First-principles data

| Formula | Case | Theory | Remark | Electron affinity (EA) based on the bulk conduction band edge, on the face with positive polarisation charge [eV] | Electron affinity E_vac − EC (bulk EC, surface with negative bound polarization charge) [eV] |
|---|---|---|---|---|---|
| isolated slab with 6 metal-atom layers built from bulk ferroelectric Pca21 Hf0.5Zr0.5O2 in the (100) orientation | unpassivated surfaces, +3% equibiaxial strain, polar direction c, Hf and Zr ordered in alternate layers | r²SCAN+rVV10 | not checked against measurements; it may have no barrier to the lower form; only metastable; the k-mesh can miss a band edge | 3.98 | 3.50 |